With vdW-DF3-opt1, we obtain for the orthorhombic VCr₅(010) surface (Cmmm) (12.0 Å film) a WF of 5.00 eV.
Calculations on the cubic RhCoZnSn(110) surface (F4̄3m) (6.4 Å film) with DFT (r2SCAN) (remark: doubtful) yield a WF of 4.52 eV.
With vdW-DF-cx, we obtain for the tetragonal Ti₅AlSb₂(101) surface (I4/mcm) (9.2 Å film) a WF of 3.54 eV.
Calculations on the hexagonal Hf₃Ti₃Ge₂Si(101̄0) surface (P6̄2m) (12.1 Å film) with vdW-DF3-opt2 yield a WF of 4.04 eV.